Calculated properties

According to r²SCAN, O7Re2 (P2_12_12_1, no. 19) has a G of 16 GPa and a modulus of elasticity of 37 GPa.
At the r²SCAN level, LiMgNaSiTe4 (I-4, no. 82) shows a G of 8 GPa and a modulus of elasticity of 23 GPa.